1. Ge4Pd4S3Se in P1, #1: PBEsol energy of mixing ΔE_mix (reference states: PdGeS and PdGeSe, both in space group Pca21) 7.410 meV atom⁻¹